First-principles data

Calculations on Ca2EuPb3Sn (C2/c) with PBEsol yield a density of 7.343 g/cm³, a mean distance to the nearest neighbour of 3.111 Å, a lattice constant a of 6.487 Å, a lattice constant b of 20.93 Å, a lattice constant c of 6.485 Å and a β of the conventional cell of 92.58 °.